Simulation summary

HSE06 on r2SCAN geometries gives an O atom (bonded to 1 In and 2 Ga; 2.51 Å from the defect) at an O vacancy (charge +2; the missing O was bonded to 1 In and 2 Ga; nearest metals Ga at 1.7 Å, Ga at 2.0 Å, In at 2.5 Å, Ga at 3.0 Å and Ga at 3.0 Å) in amorphous indium gallium oxide with an atomic In:Ga ratio of 1:2 (remark: such values missed their lab check; a learned potential made the glass) a ¹⁷O NMR quadrupolar coupling parameter C_Q of 4.84 MHz.
DFT (r2SCAN) predicts that an O atom (bonded to 2 In, 1 Ga and 1 Zn; to 1 In, 1 Ga and 1 Zn without the defect; 3.53 Å from the defect) at an O vacancy (charge 0; the missing O was bonded to 1 In, 1 Ga and 1 Zn; nearest metals Zn at 1.6 Å, Ga at 1.6 Å, In at 2.2 Å, Ga at 3.2 Å and Ga at 3.7 Å) in amorphous phase of In-Ga-Zn-O with 3:2:1 cation stoichiometry (remark: such values missed their lab check; a learned potential made the glass) has a ¹⁷O NMR quadrupolar coupling parameter C_Q of -3.35 MHz and an asymmetry ηQ of the quadrupole coupling tensor of 0.33.
HSE06 (partly with r2SCAN force constants) + T-matrix and Boltzmann transport predicts that Bi on Ga's site in beta-Ga2O3 in C2/m (octahedral Ga site, neutral, 1e20 defects/cm³, 300 K, relaxation-time approximation) (remark: the same calculation in r2SCAN missed its lab check) has a vibrational frequency below which modes carry 50% of the phonon heat flux of 2.3 THz and a phonon mean free path ℓ at which the normalised accumulated κ is 50% of 31 nm.
r2SCAN on HSE06 geometries predicts that a carbon–strontium defect pair (CO–SrHf) in monoclinic HfO2 in P21/c, no. 14 (charge -1, spin 1/2, on the O site with 3 Hf at a mean 2.08 Å, about C1 symmetry, nucleus: O with 3 Hf at 2.04 to 2.15 Å, 2.71 Å from the atom with the most spin) (remark: in a test radical the isotropic part was over 25% off the all-electron value) has a ¹⁷O isotropic hyperfine coupling constant of -12.8 MHz and an A_dip(¹⁷O) (A∥ = A_iso + 2A_dip) of -4.67 MHz.
transition-state theory with Eckart tunneling on PBE0-D3(BJ)//ωB97X-D3(BJ) gives the gas-phase protolysis BBr2OH + H2O → BBr(OH)2 + HBr (remark: the same calculation in ωB97M-V missed its lab check on rates) a log10 of the high-pressure-limit rate constant (cm³ molecule⁻¹ s⁻¹) at 100 °C of -16.9, a log10 of the high-pressure-limit rate constant (cm³ molecule⁻¹ s⁻¹) at 200 °C of -16.3, a log10 of the high-pressure-limit rate constant (cm³ molecule⁻¹ s⁻¹) at 300 °C of -15.8 and a log10 of the high-pressure-limit rate constant (cm³ molecule⁻¹ s⁻¹) at 400 °C of -15.4.
r2SCAN-D4//ωB97X-D3(BJ) gives the gas-phase dissociative electron attachment e⁻ + Se(NEt2)(OH) → Se(NEt2) + OH⁻ (remark: not checked against measurements) a thermodynamic threshold energy at 0 K of 0.83 eV.
DFT-PBEsol predicts that an individual Pt adatom at the Ir(111) B-step with triangular microfacets (remark: the same calculation in r2SCAN+rVV10 missed its lab check on metal adatoms) has an adsorption energy at the base of the step, with respect to an isolated atom (negative means binding) of -6.435 eV.
RPBE on r2SCAN+rVV10 geometries gives a shorted capacitor of tetragonal (P4mm) BaTiO3 (001) between Pt(001) electrodes (17 cation planes thick, ending in TiO2, fcc Pt strained to fit the film, abrupt single-domain model, with Sn in place of all the outermost cations at its top interface, polarized toward the top interface, reached by spontaneous reversal from the opposite polarity) (remark: the same calculation in HSE06 missed its lab check) a Φn (P pointing away from the interface) of 0.38 eV, an electron injection barrier at the electrode to which the polarization points of 1.35 eV, a p-type SBH (polarization away from the interface) of 1.55 eV and a hole Schottky barrier height with polarization pointing toward the interface of 0.58 eV.
PBEsol on HSE06 geometries predicts that Au on Al's site in alpha-Al2O3 in R-3c (charge 0, spin 1, about C3 symmetry, nucleus: Al with 6 O at 1.84 to 1.97 Å, 2.85 Å from the atom with the most spin, mean of 3 alike) (remark: the isotropic part lacks core polarization) has a ²⁷Al isotropic hyperfine coupling constant of -4.00 MHz and a ²⁷Al dipolar hyperfine coupling b (A∥ = a_iso + 2b) of 0.47 MHz.
r2SCAN+rVV10 predicts that the band of the rock of CH3 bonded to C (mixed with the rock of CH2 bonded to C and N; the lower in wavenumber of 2 such; 2 modes per cell) at the reacting site after the step Hf(NEtMe)4 → Hf(NEtMe)3* + NEtMe* on bare α-quartz SiO2(0001) surface, dangling bonds closed by siloxane bridges (A_cell = 1.4 nm²) (remark: not checked against measurements; the product may have lower forms) has an out-of-plane IR intensity per cell of 2.4 km/mol.
HSE06 on r2SCAN geometries predicts that an In atom (bonded to 5 O and 1 H; to 5 O without the defect; 2.14 Å from the defect) at an O vacancy holding one H (charge -1; as H on metal; the missing O was bonded to 3 In and 1 Ga; nearest metals Ga at 1.9 Å, In at 2.4 Å, In at 2.6 Å, In at 2.7 Å and In at 3.1 Å) in amorphous indium gallium oxide with an atomic In:Ga ratio of 1:1 (remark: such values missed their lab check, which had only other elements; a learned potential made the glass; it may ionize in a larger cell; metals trap two of the electrons, and in HSE06 such forms are almost never as stable as charge +1; includes a lasting rearrangement of the glass) has a ¹¹⁵In quadrupolar coupling constant C_Q of -186 MHz.
hybrid DFT (HSE06) gives P on Sb's site in stibnite Sb2S3 in Pnma (on the 4c site with 6 S neighbours at a mean 2.84 Å) (remark: a lower state may be missing) a most positive stable charge state of 2 e.
hybrid DFT (HSE06) predicts that a Si DB backed by three N atoms near the GaN(1-100)/Si3N4 interface (within non-crystalline Si3N4, 4.5 Å from interface no. 1) (remark: one site in one model) has a net spin magnetic moment in charge state 0 of 1 μ_B, a minimum bond length at the Si atom (Si–N bond), charge state 0 of 1.695 Å, an atomic charge of Si in the intrinsic atomic orbital basis, charge state 0 of 1.12 e and a peak single-atom spin from Hirshfeld population analysis, on Si, in the 0 charge state of 0.56 μ_B.
hybrid DFT (HSE06) gives polar orthorhombic (Pca21) HfO2 with Sc on 9.38% of the cation sites and V on 9.38% of the cation sites (stress-free, one quasi-random Hf26Sc3V3O64 cell) (remark: not checked against measurements) a theoretical band gap (counting any defect levels) of 3.31 eV.
DFT (LDA) gives layered hexagonal AlN alloyed with Ca and Si (16.7% and 16.7% of the cation sublattice, respectively), flat layers imposed (on a wurtzite-phase (0001) template at 0% epitaxial strain, single quasirandom Al32Ca8Si8N48 supercell) (remark: the same calculation in HSE06 missed its lab check) a theoretical band gap (counting any defect levels) of 2.65 eV.
DFT (r2SCAN) predicts that polar orthorhombic (Pca21) ZrO2 with Sc on 12.5% of the cation sites and compensating vacancies on 3.12% of the O sites ((001) film, +2% biaxial strain, Zr28Sc4O62 SQS cell, homogeneous polarization switching via the tetragonal phase) (remark: not checked against measurements; the polar phase is strongly distorted; the tetragonal structure is distorted) has an energy of the switched state relative to the initial state, with the dopant sites unchanged of 3.7 meV per formula unit and a Ps = ΔP/2 along the c axis of 32.0 μC/cm2.
PBEsol on r2SCAN geometries gives vacancy-assisted gold migration in TiB2 in P6/mmm, no. 191 (occupying the Ti lattice site, associated with a missing Ti atom) (remark: not checked against measurements; an upper bound; activation energies built on it missed their lab check) a migration barrier within the (001) plane of 5.35 eV, an upper bound on the migration barrier for three-dimensional diffusion of 8.97 eV and an energy of the highest solute–vacancy exchange transition state above the lowest-energy solute–vacancy pair of 0.90 eV.
DLPNO-CCSD(T)/CBS//B3LYP-D4 plus ωB97M-V/SMD solvation predicts that the aqueous cleavage of the Si-Si bond of SiF3-SiH3 (a cluster model of silicon) by F⁻ with NH4⁺ (3 further explicit waters, etchant at 1 mol/L, its parts already together, associative path) (remark: this method missed its lab check) has a Gibbs free energy of the reactant complex relative to the separated reactants at 25 °C of 34.9 kJ/mol, a Gibbs free energy at 25 °C of adduct intermediate Int1 referenced to the infinitely separated reactants of -21.2 kJ/mol, a Gibbs free energy of TS2 (Si–O bond formation) relative to the separated reactants at 25 °C of 8.2 kJ/mol, a relative free energy at 25 °C of the adduct formed as the second intermediate, with the sum of the isolated reactants set to zero of 6.2 kJ/mol, a G(TS3) − G(separated reactants), Si–Si breaks, 25 °C of 64.3 kJ/mol and a Gibbs free energy of intermediate 3 (bond cleaved, new group on the central atom) relative to the separated reactants at 25 °C of 47.8 kJ/mol.
r2SCAN ΔSCF on r2SCAN+rVV10 geometries predicts that an Al atom (bonded to 3 C, and to N of the surface) of intact adsorbed AlMe3 on TiN(111), with a full layer of NH in the places of the next N (coverage 1.08 per nm²) (remark: its lab check passed, but had no case like this; an idealized termination; its calibration, in a metal, may not carry over; the hole is probably overscreened in this small cell) has an Al 2p3/2 binding energy (referenced to the Fermi level, calibrated to one measured line) of 72.68 eV.
HSE06 on r2SCAN geometries predicts that a hydroxyl's H at interstitial H (charge +1) in amorphous InGaZnO4 (cooled at 3 K/ps) (remark: such values missed their lab check, which had only other elements; a learned potential made the glass; some sites include a lasting rearrangement of the glass) has an average absolute value of C_Q(²H) across the 4 O–H sites whose O has 1 In and 1 Ga bonded neighbors of 0.219 MHz.
DFT (r2SCAN) predicts that polar orthorhombic (Pca21) HfO2 with Sc on 6.25% of the cation sites and P on 6.25% of the cation sites (no applied stress, random alloy modelled by one Hf28Sc2P2O64 SQS, single-domain, axis convention: 1 the longest axis, 3 parallel to P on the fluorite-referenced branch) (remark: not checked against measurements) has a piezoelectric stress constant e33 of -1.38 C/m2, a piezoelectric stress constant e31 of -1.86 C/m2, a piezoelectric stress constant e32 of -1.69 C/m2, a piezoelectric stress constant e15 of -0.49 C/m2 and a piezoelectric stress constant e24 of 0.69 C/m2.
hybrid DFT (HSE06) gives a V_O–S complex near the a-Al2O3/β-Ga2O3(-201) interface (within non-crystalline Al2O3, 1.1 Å from interface no. 1) (remark: one site in one model; a metastable level; this method missed its lab check) an ε(+1/0) − E_VBM(β-Ga2O3) of 1.62 eV.
DFT (r2SCAN) gives S_i migration in RhAl in Pm-3m, no. 221 (rate-limiting transition state for 3D diffusion, S with 4 Al and 2 Rh neighbors) (remark: rough, from a coarse k-mesh) a trace of the relaxation volume tensor of 26.0 Å³.
DFT (r2SCAN) gives an O vacancy holding two H (charge 0) in amorphous In-Ga oxide (In:Ga = 2:1) (remark: not checked against measurements; a learned potential made the glass; with the core hole its sign may differ; some sites aren't minima in HSE06; some sites include a lasting rearrangement of the glass) a defect-induced change in the average initial-state 1s binding energy of the same oxygen atoms within 4 Å of the defect (mean across 8 sites) of 0.00 eV, an initial-state O 1s core-electron binding energy shift (ΔCEBE) from the same atoms in the defect-free host, averaged over O within 4 Å of the defect, minimum of 8 sites sampled of -0.11 eV, an initial-state O 1s ⟨EB(with defect) − EB(without defect)⟩ over the same O atoms within 4 Å of the defect (maximum of 8 sites) of 0.19 eV and an O 1s initial-state core-level shift, 1σ across 8 sites, per-site mean over O within 4 Å of the defect, relative to the same atoms without the defect of 0.09 eV.